First-principles data

The C–W complex (C_S–W_Mo) in 2H-MoS2 (P63/mmc) (2H polytype, at the measured lattice, charge 0, atom: Mo with 1 C at 2.02 Å and 5 S at 2.41 to 2.44 Å, 2.0 Å from the defect) was studied in r2SCAN ΔSCF (remark: such values missed their lab check, which had only other elements), where its E_B(Mo 3d) − E_B(Mo 3d, perfect crystal) equals -0.17 eV, its initial-state component of the molybdenum 3d XPS chemical shift, referenced to the defect-free host equals -0.19 eV and its core-hole screening component of the molybdenum 3d XPS chemical shift vs. the defect-free crystal equals 0.02 eV.